Task: estimate the DFT (PBE) result for SiO2 (space group P6_222) (+1% uniaxial strain along [0001], other dimensions held).
Answer: energy relative to the unstrained cell 0.779 meV/atom and uniaxial stress, positive in tension 1.911 GPa

Q: What does r2SCAN meta-GGA give for AgAuF4 (space group I4/mcm) (-1% biaxial strain in the (001) plane)?
A: The energy relative to the unstrained cell is 0.744 meV/atom and the mean in-plane stress, positive in tension is -0.538 GPa.

Q: What does DFT (PBE) give for LiAuO (space group Fddd) (-2.25% uniaxial strain along [100])?
A: The energy relative to the unstrained cell is 1.673 meV/atom and the uniaxial stress, positive in tension is -1.778 GPa.

Task: estimate the PET-OMat-S (machine-learned potential) result for WMo (space group R3) (+0.5% uniaxial strain along [1-100]).
Answer: energy relative to the unstrained cell 0.330 meV/atom and uniaxial stress, positive in tension 1.256 GPa

Q: What does MACE-MPA-0+D3(BJ) (machine-learned potential) give for CsYCdSe3 (space group Cmcm) (+2.4% shear strain between [010] and [001])?
A: The energy relative to the unstrained cell is 0.703 meV/atom and the shear stress is 0.306 GPa.

Task: estimate the DFT (PBEsol) result for tetragonal SrZrO3 (space group I4/mcm) (+1.2% biaxial strain in the (001) plane).
Answer: energy relative to the unstrained cell 3.321 meV/atom and mean in-plane stress, positive in tension 3.372 GPa

Q: What does r2SCAN meta-GGA give for BaPCl (space group Cc) (-2% biaxial strain in the (001) plane)?
A: The energy relative to the unstrained cell is 4.335 meV/atom and the mean in-plane stress, positive in tension is -1.040 GPa.

Task: estimate the GFN1-xTB (tight binding) result for SnSiGe2 (space group P31m) (-1.5% biaxial strain in the (0001) plane).
Answer: energy relative to the unstrained cell 4.394 meV/atom and mean in-plane stress, positive in tension -1.778 GPa

Task: estimate the SevenNet-0 (machine-learned potential) result for Al2Se3 (space group R3) (+1.5% biaxial strain in the (0001) plane).
Answer: energy relative to the unstrained cell 2.125 meV/atom and mean in-plane stress, positive in tension 0.852 GPa

Task: estimate the EAM (force field) result for L12 TaCo3 (+0.75% biaxial strain in the (110) plane).
Answer: energy relative to the unstrained cell 1.611 meV/atom and mean in-plane stress, positive in tension 2.778 GPa

Task: estimate the MACE-MPA-0 (machine-learned potential) result for Co2PdNi (space group R-3m) (-2% biaxial strain in the (0001) plane).
Answer: energy relative to the unstrained cell 12.97 meV/atom and mean in-plane stress, positive in tension -8.859 GPa

Task: estimate the PET-OMAD-S (machine-learned potential) result for Cs2AgInCl6 double perovskite (space group Fm-3m) (+3% biaxial strain in the (001) plane).
Answer: energy relative to the unstrained cell 6.584 meV/atom and mean in-plane stress, positive in tension 1.101 GPa